Si(111), with one CH3 on each top Si atom, etch step (*Si)3Si(CH3) + H2O(g) → (*Si)2Si(CH3)(OH) + *SiH (H2O breaking the Si-Si back bond), 1.15 nm² cell; r2SCAN+rVV10 (remark: its k-points omit Γ, so the gap may be too wide); calculated HOMO–LUMO gap of the thin slab before the step, including surface states: 1.38 eV; calculated transition-state bandgap of the thin slab with surface states: 1.28 eV; calculated gap between the highest occupied and lowest unoccupied levels of the thin slab with adsorbed products, including surface states: 1.37 eV